Simulation summary

According to binary-encounter-Bethe (BEB) theory on G0W0 levels//ωB97X-D3(BJ), gaseous Mg(EtCp) (name: (ethylcyclopentadienyl)magnesium) (remark: this method missed its lab check) has a maximum total electron-impact ionization cross section of 21.4 Å².
According to binary-encounter-Bethe (BEB) theory on G0W0 levels//ωB97X-D3(BJ), gaseous GaMe2Et (name: ethyldimethylgallium) (remark: this method missed its lab check) has a maximum total electron-impact ionization cross section of 16.1 Å².
At the binary-encounter-Bethe (BEB) theory on G0W0 levels//ωB97X-D3(BJ) level, gaseous RuH2(CO)3 (name: tricarbonyldihydridoruthenium) (remark: not checked against measurements) shows a maximum total electron-impact ionization cross section of 15.7 Å² and a peak position of the electron-impact ionization cross section of 85 eV.
According to binary-encounter-Bethe (BEB) theory on Hartree-Fock orbitals with an ωB97M-V threshold, gaseous GaH2Br (name: bromodihydridogallium) (remark: this method missed its lab check) has a maximum total electron-impact ionization cross section of 7.84 Å².